r²SCAN on a learned potential's paths run on G-La2Si2O7 [P21/c], La migration by the vacancy mechanism, charge: 3, path: the easiest finished: migration barrier = 2.31 eV
HSE06 run on PdTiO4 [I41md], Ti vacancy finished: transition level above valence band (+1/0) = 1.05 eV, transition level below conduction band (+1/0) = 1.11 eV, transition level above valence band (0/-1) = 1.27 eV, transition level below conduction band (0/-1) = 0.89 eV, transition level above valence band (-3/-4) = 1.37 eV, transition level below conduction band (-3/-4) = 0.79 eV